fluorine-terminated rutile SnO2(110), terminal F 4.7 nm⁻², bridging F 4.7 nm⁻², etch step *SnF2 + *O + HF(g) + HF(g) → *SnF2-F + *O-H + HF(g) (HF splitting its H-F bond over SnF2 and O, with a second HF as the proton's relay), site Sn initially bonded to O at 2.02, 2.02, 2.03, 2.03 Å and F at 2.08, 2.08 Å, 1.29 nm² cell
functional: HSE06-D3(BJ)//r²SCAN+rVV10
remark: sensitive to the slab's thickness
position of the slab's lowest empty electronic level after the step and loss of any gaseous product (vacuum level set to zero): -7.84 eV

hydrogen-terminated 4H-SiC(0001) with one Si-H bond per top-layer Si atom, etch step (*C)3Si• + CHF3(g) → (*C)3SiF + CHF2(g) (the dangling bond taking F from CHF3), simulation box with 0.98 nm² in-plane area
functional: HSE06-D3(BJ)//r²SCAN+rVV10
remark: on the hexagonally stacked one of this polytype's two terraces
position of the slab's lowest empty electronic level after the step and loss of any gaseous product (vacuum level set to zero): -3.29 eV

otherwise clean GaP(110), reaction Cl* + H* → HCl(g) (recombinative desorption) at two bonded surface atoms (Ga-Cl and P-H), 1.25 nm² cell
functional: r²SCAN+rVV10
remark: its k-points omit Γ, so the gap may be too wide
slab ε_LUMO referenced to the vacuum level (after the step, any evolved gas removed): -3.92 eV

Ge(110) with a single hydrogen atom chemisorbed on each first-layer germanium atom, etch step (*Ge)(*GeH)2Ge• + CH3Cl(g) → (*Ge)(*GeH)2GeCl + CH3(g) (the dangling bond taking Cl from CH3Cl), simulation box with 1.36 nm² in-plane area
functional: r²SCAN+rVV10
remark: its k-points omit Γ, so the gap may be too wide
position of the slab's lowest empty electronic level after the step and loss of any gaseous product (vacuum level set to zero): -3.07 eV

hydroxylated α-cristobalite SiO2(101) (single silanols, 4.9 OH/nm²), reaction O-H* + Si3H8 → O-SiH2(SiH3)* + SiH4 (first ligand exchange), simulation box cross-sectional area: 1.63 nm2
functional: HSE06-D3(BJ)//r²SCAN+rVV10
slab ε_LUMO referenced to the vacuum level (after the step, any evolved gas removed): -1.31 eV

diamond(111), with one H on each top C atom, etch step (*C)3CH + NF2(g) → (*C)3C• + NHF2(g) (NF2• taking H), 0.88 nm² cell
functional: r²SCAN+rVV10
remark: its k-points omit Γ, so the gap may be too wide
position of the slab's lowest empty electronic level after the step and loss of any gaseous product (vacuum level set to zero): -1.84 eV

β-Si3N4(0001) with NH2 at 6.0 × 10¹⁴ cm⁻² and NH at 6.0 × 10¹⁴ cm⁻², reaction N-H* + Ti(OEt)4 → N-Ti(OEt)3* + EtOH (first ligand exchange), simulation box cross-sectional area: 1.50 nm2
functional: HSE06-D3(BJ)//r²SCAN+rVV10
slab ε_LUMO referenced to the vacuum level (after the step, any evolved gas removed): -0.85 eV

hydroxylated monoclinic HfO2(-111), with 2.3 terminal OH and 2.3 bridging OH per nm², reaction O-H* + O-GaMe2* → (O)2GaMe* + CH4 (later ligand exchange; following O-H* + GaMe3 → O-GaMe2* + CH4; the grafted Ga is bonded to one O and one OH of the surface), 1.31 nm² cell
functional: HSE06-D3(BJ)//r²SCAN+rVV10
slab ε_LUMO referenced to the vacuum level (after the step, any evolved gas removed): -1.61 eV

α-Al2O3(0001) bearing 15.3 bridging OH per nm² (hydroxylated), reaction O-TaCl4* + H2O → O-TaCl3(OH)* + HCl (co-reactant's ligand exchange; following O-H* + TaCl5 → O-TaCl4* + HCl; the grafted Ta is bonded to one O and two OH of the surface), simulation box cross-sectional area: 1.37 nm2
functional: HSE06-D3(BJ)//r²SCAN+rVV10
slab ε_LUMO referenced to the vacuum level (after the step, any evolved gas removed): -3.00 eV

AlN(000-1) covered with H, reaction SiH2Cl2(g) + H* → SiH2Cl* + HCl(g) (exchange with a surface group; the molecule's Cl atom bonds to the surface group's H atom, and the rest of the molecule stays on the surface) at a surface N atom, 3/4-monolayer H on the top-layer atoms, 1.00 nm² in-plane cell
functional: HSE06-D3(BJ)//r²SCAN+rVV10
remark: its k-points omit Γ, so the gap may be too wide
slab ε_LUMO referenced to the vacuum level (after the step, any evolved gas removed): -0.89 eV